Task: estimate the HSE06 on r²SCAN geometries result for a Ga atom (neighbours O at 1.81, 1.83 and 1.88 Å; H at 1.66 Å; nearest metal Ga at 3.04 Å; 1.66 Å from the defect) at an O vacancy holding one H (charge +1; as H on metal; the missing O was bonded to 2 In and 1 Ga; nearest metals Ga at 1.9 Å, In at 2.2 Å, In at 2.4 Å, Ga at 3.0 Å and Ga at 3.4 Å) in amorphous In-Ga oxide (In:Ga = 1:2) (remark: such values missed their lab check; a learned potential made the glass).
Answer: ⁷¹Ga quadrupolar coupling constant C_Q 21.1 MHz and EFG asymmetry parameter η 0.51

Task: estimate the a collision-limit estimate on ωB97M-V//PBE0-D3(BJ) result for the gas-phase reaction Bi(OH)2 → Bi(OH) + OH (remark: not checked against measurements).
Answer: maximum possible log10 k∞ at 200 °C, k∞ in s⁻¹ -11.9, maximum possible log10 k∞ at 300 °C, k∞ in s⁻¹ -7.0 and maximum possible log10 k∞ at 400 °C, k∞ in s⁻¹ -3.5

Task: estimate the transition-state theory on r²SCAN+rVV10 result for the reaction Ru(tmm)(CO)3 → Ru(tmm)(CO)2* + CO (Ru(tmm)(CO)3 = tricarbonyl(trimethylenemethane)ruthenium) at a full inhibitor layer of HCOOH (bound by HCOOH + OH* → CHO2* + H2O; 1.4 per nm²) on methylated amorphous SiO2 (a model of SiOCH), with 2.8 Si-CH3 and 1.4 OH per nm² (1.45 nm² cell, gas at 10 Pa) (remark: not checked against measurements; one patch of a glass that a learned potential made; the slab may have a lower form; with estimated vibrations).
Answer: −k_B d ln k_des/d(1/T) of the gaseous product at 250 °C 0.19 eV, log₁₀ of the Arrhenius prefactor for desorption of the gaseous reaction product, in s⁻¹, at 250 °C 14.0 and log10 of the rate coefficient for desorption of the gaseous product in s⁻¹ at 250 °C 12.2

Q: What does BEEF-vdW on rescaled rev-vdW-DF2 geometries give for the NiSi(111) slab with one I atom substituted at the Si site 2.5 Å below its Ni/Si-terminated surface (b < a < c setting) (remark: the same calculation in rev-vdW-DF2 missed its lab check on pure metals)?
A: The E_sub (I from HI(g) − ½H2(g), Si to Si(s)) is 3.30 eV and the seg. energy (ref. like site at depth 4.9 Å, negative favors this site) is -0.20 eV.